- Ru2ZnB (space group Cmcm, orthorhombic), Mössbauer hyperfine parameters of 99Ru: r2SCAN Ru IS vs. Ru metal -0.31 mm/s, Mössbauer quadrupole coupling of ruthenium -0.71 mm/s, V_zz at the Ru nucleus -9.14 ×10²¹ V/m², electric field gradient asymmetry η at the ruthenium nucleus 0.03
- Sc4Ru2PdIn (space group R-3m, rhombohedral), Mössbauer hyperfine parameters of 99Ru: r2SCAN Ru IS vs. Ru metal -0.04 mm/s, Mössbauer quadrupole coupling of ruthenium -0.09 mm/s, V_zz at the Ru nucleus -1.10 ×10²¹ V/m², electric field gradient asymmetry η at the ruthenium nucleus 0.00
- Ru2PdAl3 (space group P4/mmm, tetragonal), Mössbauer hyperfine parameters of 99Ru: r2SCAN Ru IS vs. Ru metal -0.43 mm/s, Mössbauer quadrupole coupling of ruthenium 0.18 mm/s, V_zz at the Ru nucleus 2.33 ×10²¹ V/m², electric field gradient asymmetry η at the ruthenium nucleus 0.00
- RuPd4Pt5 (space group P4/mmm, tetragonal), Mössbauer hyperfine parameters of 99Ru: r2SCAN Ru IS vs. Ru metal -0.24 mm/s, Mössbauer quadrupole coupling of ruthenium -0.08 mm/s, V_zz at the Ru nucleus -1.04 ×10²¹ V/m², electric field gradient asymmetry η at the ruthenium nucleus 0.00
- RuBr4F6 (space group P2_1/c, monoclinic), Mössbauer hyperfine parameters of 99Ru: r2SCAN+rVV10 Ru IS vs. Ru metal 0.06 mm/s, Mössbauer quadrupole coupling of ruthenium -0.35 mm/s, V_zz at the Ru nucleus -4.58 ×10²¹ V/m², electric field gradient asymmetry η at the ruthenium nucleus 0.45
- Ti5Ru (space group P63/mmc), 99Ru Mössbauer spectrum: r2SCAN Ru IS vs. Ru metal 0.31 mm/s, Mössbauer quadrupole coupling of ruthenium 1.07 mm/s, V_zz at the Ru nucleus 13.8 ×10²¹ V/m², electric field gradient asymmetry η at the ruthenium nucleus 0.00
- Ca4RuZn (space group C2/c, monoclinic), Mössbauer hyperfine parameters of 99Ru: r2SCAN Ru IS vs. Ru metal -0.05 mm/s, Mössbauer quadrupole coupling of ruthenium -0.77 mm/s, V_zz at the Ru nucleus -10.0 ×10²¹ V/m², electric field gradient asymmetry η at the ruthenium nucleus 0.13
- La3RuPt2Sn3 (space group P-62m, hexagonal), Mössbauer hyperfine parameters of 99Ru: r2SCAN Ru IS vs. Ru metal -0.47 mm/s, Mössbauer quadrupole coupling of ruthenium -0.07 mm/s, V_zz at the Ru nucleus -0.93 ×10²¹ V/m², electric field gradient asymmetry η at the ruthenium nucleus 0.00
- TiFeRuSi (space group F-43m, cubic), Mössbauer hyperfine parameters of 99Ru: r2SCAN Ru IS vs. Ru metal -0.22 mm/s, Mössbauer quadrupole coupling of ruthenium 0.00 mm/s
- Y2Ru2Al (space group Immm, orthorhombic), Mössbauer hyperfine parameters of 99Ru: r2SCAN Ru IS vs. Ru metal 0.08 mm/s, Mössbauer quadrupole coupling of ruthenium -0.87 mm/s, V_zz at the Ru nucleus -11.2 ×10²¹ V/m², electric field gradient asymmetry η at the ruthenium nucleus 0.35
- Ta2MnRu (space group Fm-3m, cubic), Mössbauer hyperfine parameters of 99Ru: r2SCAN Ru IS vs. Ru metal 0.13 mm/s, Mössbauer quadrupole coupling of ruthenium 0.00 mm/s
- RuPd7Pt4 (space group P-3m1, trigonal), Mössbauer hyperfine parameters of 99Ru: r2SCAN Ru IS vs. Ru metal -0.12 mm/s, Mössbauer quadrupole coupling of ruthenium 0.20 mm/s, V_zz at the Ru nucleus 2.58 ×10²¹ V/m², electric field gradient asymmetry η at the ruthenium nucleus 0.00